{"formula": "the gas-phase addition RuOF4 + HF → Ru(OH)F5", "xc": "transition-state theory with Eckart tunneling on ωB97M-V//ωB97X-D3(BJ)", "remark": "not checked against measurements; spin-contaminated; needs a change of spin, so may be far slower; another path, which needs no crossing of spins, may set the rate; may be far slower at low pressure", "decadic logarithm of the infinite-pressure rate coefficient in cm³ s⁻¹ molecule⁻¹ for the triplet route at 100 °C": -29.8, "decadic logarithm of the infinite-pressure rate coefficient in cm³ s⁻¹ molecule⁻¹ for the triplet route at 200 °C": -26.0, "decadic logarithm of the infinite-pressure rate coefficient in cm³ s⁻¹ molecule⁻¹ for the triplet route at 300 °C": -23.6, "decadic logarithm of the infinite-pressure rate coefficient in cm³ s⁻¹ molecule⁻¹ for the triplet route at 400 °C": -21.8}
{"formula": "the gas-phase insertion Ti(N(CH3)2)2Cl2 + SiF2 → Ti(N(CH3)2)2(SiClF2)Cl", "xc": "transition-state theory with Eckart tunneling on ωB97M-V//ωB97X-D3(BJ)", "remark": "this method missed its lab check on rates; a lower saddle may exist; overstated, as the saddle lies below the reactants; may be far slower at low pressure", "log10(k_∞/cm³ molecule⁻¹ s⁻¹) at 100 °C": -13.5, "log10(k_∞/cm³ molecule⁻¹ s⁻¹) at 200 °C": -13.9, "log10(k_∞/cm³ molecule⁻¹ s⁻¹) at 300 °C": -14.1, "log10(k_∞/cm³ molecule⁻¹ s⁻¹) at 400 °C": -14.2}
{"formula": "gas-phase ligand-exchange reaction NbH3Cl2 + SiH4 → NbH4Cl + SiH3Cl", "xc": "transition-state theory with Eckart tunneling on PW6B95-D3(BJ)//ωB97X-D3(BJ)", "remark": "not checked against measurements", "log10(k_∞/cm³ molecule⁻¹ s⁻¹) at 100 °C": -25.9, "log10(k_∞/cm³ molecule⁻¹ s⁻¹) at 200 °C": -22.2, "log10(k_∞/cm³ molecule⁻¹ s⁻¹) at 300 °C": -20.0, "log10(k_∞/cm³ molecule⁻¹ s⁻¹) at 400 °C": -19.0}
{"formula": "the gas-phase oxidative addition Pt(acac)2 + CH3CH2I → Pt(C2H5)(acac)2I", "case": "acac: acetylacetonate", "xc": "transition-state theory with Eckart tunneling on r2SCAN-D4//ωB97X-D3(BJ)", "remark": "the same calculation in ωB97M-V missed its lab check on rates; may be far slower at low pressure; backside and radical paths weren't searched", "log10(k_∞/cm³ molecule⁻¹ s⁻¹) at 100 °C": -37.1, "log10(k_∞/cm³ molecule⁻¹ s⁻¹) at 200 °C": -32.3, "log10(k_∞/cm³ molecule⁻¹ s⁻¹) at 300 °C": -29.2, "log10(k_∞/cm³ molecule⁻¹ s⁻¹) at 400 °C": -26.9}